Ca3PtAl3Sn2 in P-62m by PBEsol → calculated bandgap energy 0.00 eV
tetragonal CaNi4Si6 in I-42m, No. 121, (001)-oriented surface, 4.2 Å film by r2SCAN+rVV10 → work function φ 4.92 eV
wolframite-type InVO4 in P2/c, Ag substituting for In, 1 in 4 by r²SCAN → calculated max. energy gap near E_F 1.176 eV, calculated energy gap between occupied and unoccupied states 0.000 eV
hexagonal Al3Ir in P6_3/mmc, No. 194, Sn_Ir defect, 5.56% Sn by PBEsol → DOS within ~0.4 eV of E_F 0.248 states/eV per atom
tetragonal MnRuScSi2 in I-4m2, No. 119 by r2SCAN+rVV10 → total magnetic moment per atom 0.57 Bohr magnetons per atom
monoclinic STeZn2 in Cm, No. 8 by HSE06 → calculated max. energy gap near E_F 1.236 eV, calculated energy gap between occupied and unoccupied states 1.236 eV [expt.: ZnS0.5Te0.5 (alloy): band gap 2.36 eV]
C11b PdTi2 by WC → DOS within ~0.4 eV of E_F 0.791 states/eV per atom
trigonal AlAsGa5P5 in P3m1, No. 156 by r²SCAN → cell length a 3.871 angstrom, c-axis length 19.15 angstrom